An interstitial N atom in Al4Sb3As [P-43m] (alloy with an ordered atomic arrangement) was studied in hybrid DFT (HSE06), where its nearest-neighbour N–Al distance, charge state +1 equals 1.84 Å, its nearest-neighbour N–Al distance, charge state 0 equals 1.82 Å, its nearest-neighbour N–Al distance, charge state -1 equals 1.79 Å and its nearest-neighbour N–Al distance, charge state -3 equals 1.91 Å. N at the P position in AlGa3P4 [P-43m] (alloy with an ordered atomic arrangement) was studied in DD-RSH-CAM, where its nearest-neighbour N–Al distance, charge state 0 equals 1.95 Å and its Δr(N) from the lattice site, q = 0 equals 0.04 Å.